## columnar-ordered Sc-substituted wurtzite AlN (Sc on 25% of cation sites, filled columns parallel to the c axis), σ = 0, Al36Sc12N48 cell, lowest unconstrained +P → −P path found for 48 f.u.
r2SCAN+rVV10 results
remark: not checked against measurements
switching barrier: 76.3 meV per formula unit

## (110) surface of molybdenum with a 2×1 superstructure of oxygen in threefold hollows at half-monolayer coverage, surface Mo atom (bonded to 2 O and 10 Mo, and to Si of the adsorbate; 1.1 Å below the adsorbate-free surface's top heavy atom) beside intact adsorbed Si2H6, surface coverage 0.89 nm⁻²
PBEsol ΔSCF on r2SCAN+rVV10 geometries results
remark: its lab check passed, but had no case like this; partly dissociated, with a bond stretched by over 18%
core-level Mo 3d5/2 binding energy (from the Fermi level, calibrated to one measured line): 228.19 eV
core-level Mo 3d5/2 binding-energy shift (relative to the substrate's own line): 0.29 eV

## AlN (wurtzite), Zn content 8.33% and Si content 8.33% of cation sites, (0001) film, +1% epitaxial strain, one Al40Zn4Si4N48 SQS supercell
r2SCAN+rVV10 results
remark: this method missed its lab check
optical permittivity perpendicular to c: 4.36
optical permittivity along c: 4.55

## niobium(III) nitride in #225, (001)[110] shear loading, all other σ_ij = 0
r²SCAN results
remark: in r2SCAN the structure is unstable, or nearly so, even before it's strained
strain normal to the plane (at 38.5% shear strain): 1.4 %
strain normal to the plane (at 42% shear strain): 1.9 %
strain normal to the plane (at 43.7% shear strain): 2.4 %
strain normal to the plane (at 45.5% shear strain): 2.8 %

## amorphous phase of In-Ga-Zn-O with 4:2:3 cation stoichiometry, O atom (bonded to 1 In and 3 Zn; 3.26 Å from the defect) at interstitial H (charge +1; as a hydroxyl; nearest metals Zn at 2.5 Å, Zn at 2.5 Å, In at 2.5 Å, Ga at 2.8 Å and Ga at 2.8 Å)
r²SCAN results
remark: such values missed their lab check; a learned potential made the glass
quadrupole coupling C_Q of ¹⁷O: -3.40 MHz
field-gradient asymmetry η: 0.62

## diffusion of the Si vacancy along the coincidence interface of tetragonal MoSi2(110) with N-terminated WC-type TaN(0001), 4:9 heterointerface supercell, azimuthal angle 0.1°, misfit strain of 2.8% and 2.5% accommodated in TaN
RPBE results
remark: the same calculation in r2SCAN missed its lab check; an idealized interface
segregation energy from the same defect in bulk MoSi2 (negative if bound): -1.60 eV

## germanium, vacancy (V(Ge)), overall spin moment 1 μB when the defect charge is -3, 0 μB when it is -4
DD-r2SCAN results
remark: one charge would lose its carrier to a band; such values missed their lab check
vertical emission energy if radiative (hole capture at charge -4): 0.68 eV

## cobalt monoaluminide in #221, freestanding (111) thin film (t = 0.73 nm), 9 atomic planes, both outermost planes Al, [1-21] transport at 300 K
PBEsol results
remark: not checked against measurements
ballistic conductance per width (Fermi level shifted by -0.2 eV): 8.27 G₀/nm
ballistic conductance per width (Fermi level shifted by -0.1 eV): 7.68 G₀/nm
ballistic conductance per width (Fermi level shifted by +0.1 eV): 6.39 G₀/nm
ballistic conductance per width (Fermi level shifted by +0.2 eV): 6.05 G₀/nm

## interstitial N at the asymmetric 52.2° grain boundary (3 -4 0)/(2 -11 10) (Σ75) in fcc Cu, site ranked 12 of 90 from the most stable by a learned potential, 1.04 solute atoms per nm²
r²SCAN results
remark: not checked against measurements
segregation energy from its most stable site in bulk Cu (negative if bound): -0.65 eV

## silanol-terminated SiO2 (α-cristobalite, (101) face) with 4.9 single ≡Si–OH sites per nm², surface Si atom (bonded to 3 O, and to Ge of the adsorbate; 1.7 Å below the adsorbate-free surface's top heavy atom) beside reacted GeH2 (turned into GeH3O (with OH from the slab, on Si)), surface coverage 0.61 nm⁻²
r2SCAN ΔSCF on r2SCAN+rVV10 geometries results
remark: its lab check passed, but had no case like this; other products may be lower
core-level Si 2p3/2 binding energy (from the vacuum level of the adsorbate-free surface, calibrated to one measured line): 107.99 eV
core-level Si 2p3/2 binding-energy shift (relative to the substrate's own line): -0.65 eV
initial-state part of the Si 2p3/2 shift (relative to the substrate's own line): -0.15 eV
final-state (screening) part of the Si 2p3/2 shift (relative to the substrate's own line): -0.50 eV

## Mn substituting for Al at the Σ3 (112)[1-10] symmetric tilt grain boundary in CsCl-type NiAl, 1.24 solute atoms per nm²
PBEsol results
remark: not checked against measurements
segregation energy from the same sort of site in bulk NiAl (negative if bound) (most stable site): -0.15 eV

## cell of 8 TiO2 units in the α-PbO2 structure with 2 Ti exchanged for Sc and 2 O for F, stress-free P-1 cell, most stable atomic arrangement found
HSE06 on r2SCAN+rVV10 geometries results
remark: not checked against measurements; the α-PbO2-type cell's phonons weren't tested
calculated band gap: 4.53 eV